[r²SCAN+rVV10] Rb₂Te₂ (P6₃/mmc): rigidity modulus = 6 GPa, modulus of elasticity in tension = 16 GPa
[r²SCAN, for the best-conducting or the mean polarisation] Mg₂Zr₆CN₇ (Fm3̄m): lowest plasmon energy for the most conductive or the average polarisation = 2.17 eV
[Boltzmann equation in r²SCAN+U] K₃MoO₄ (P2₁/c), temperature: 300: mean relative phonon linewidth at 300 K (BTE, r2SCAN+U) = 7.20 %, coherence fraction κC/κL at 300 K (r2SCAN+U, BTE) = 50.53 %
[r²SCAN] Zn(OH)₂·H₂O (P1): maximum thickness-mode coupling k_t² for longitudinal bulk acoustic waves = 13.6 %, piezoelectric charge coefficient d33 along the direction of its maximum = 11.7 pC/N, highest longitudinal piezoelectric stress constant = 0.54 C m⁻², maximum e31,f = 0.27 C m⁻², piezoelectric voltage coefficient g33 along the direction of its maximum = 255.2 mV m/N, highest thin-film figure of merit for energy harvesting (e31,f²/ε) = 1.5 GPa
[r²SCAN+U] TaV₂O₆(PO₄) (P4/n): compression modulus = 45 GPa
[HSE06] BaBOF₃ (P2₁/c): calculated direct band gap = 9.35 eV
[r²SCAN] Cr₂BeSi₃ (P3₁12), (21̄1̄2) slab: WF = 4.52 eV
[r²SCAN] WBO₄ (Amm2): rigidity modulus = 121 GPa, modulus of elasticity in tension = 300 GPa
[Boltzmann equation in PET-MAD, on a structure that the potential relaxed and DFT didn't] Ba₂Mg₃F₁₀ (C2/m), temperature: 300: off-diagonal share of the lattice thermal conductivity at 300 K in an MLIP-based BTE calculation = 37.00 %, relative weight of the four-phonon channel in the scattering of phonons that carry heat, from MLIP-based Boltzmann transport at 300 K = 10.0 %, MFP below which phonons contribute 50% of κ_lat at 300 K (ML potential, BTE) = 8.5 nm, a-axis lattice thermal conductivity at 300 K (BTE, machine-learned potential) = 1.61 W m⁻¹ K⁻¹, κ_lat along the b axis at 300 K from the phonon Boltzmann equation with a machine-learned potential = 2.15 W m⁻¹ K⁻¹, c-axis lattice thermal conductivity at 300 K from the Boltzmann transport equation with a machine-learned potential = 1.32 W m⁻¹ K⁻¹
[perturbation theory (r²SCAN)] Ag₂GaBO₄ (I4̄): optical dielectric constant (AMSET input) = 4.5
[r²SCAN] PrTa2Si2C (P4/mmm): volumetric mass density = 9.11 g/cm³, DOS at the Fermi level = 0.498 per eV per atom
[r²SCAN+rVV10] NbOCl₂ (C2): ΔEf = -2.13 eV atom⁻¹; vs lab value: formation enthalpy = -774 kJ/mol (298 K)
[r²SCAN] ScC6As (P63mc): maximum thickness-mode coupling k_t² for longitudinal bulk acoustic waves = 1.3 %, highest longitudinal piezoelectric stress constant = 0.23 C m⁻², maximum e31,f = 0.35 C m⁻², highest thin-film figure of merit for energy harvesting (e31,f²/ε) = 2.1 GPa, hydrostatic piezoelectric coefficient dh = 1.1 pC/N, lowest eigenvalue of the piezoelectric strain tensor d_3jk (field along polar axis 3) = -1.5 pC/N
[r²SCAN] Ni₂Pt₃ (C2/m), element: Ni: avg. screening shift (Ni 2p3/2) = -0.99 eV
[r²SCAN+rVV10] MgAl₃NOF₁₂ (Cm), (311̄) slab (remark: may be polar): surface energy γ = 0.75 J m-2
[r²SCAN] CuZnTiO4 (Imma): compression modulus = 172 GPa